First-principles data

the RPA on formation and cohesion (on PBEsol's orbitals) predicts that YSi [Pnma] has a formation energy by the RPA of -0.89 eV per atom and a cohesive energy by the RPA of 5.08 eV per atom. Experimentally, YSi (Cmcm) has a formation enthalpy of -135 kJ/mol (298 K). the RPA on formation and cohesion (on PBEsol's orbitals) predicts that NbRh2Be [P4/mmm] has a formation energy by the RPA of -0.55 eV per atom. the RPA on formation and cohesion (on PBEsol's orbitals) gives delta-Ni3Sb a formation energy by the RPA of -0.16 eV per atom. In experiments on Ni3Sb (Pmmn), the formation enthalpy is -75.3 kJ/mol (δ). the RPA on formation and cohesion (on PBEsol's orbitals) gives the Sc-Pt-Zn compound Sc2Pt3Zn [No. 123] a formation energy by the RPA of -1.08 eV per atom.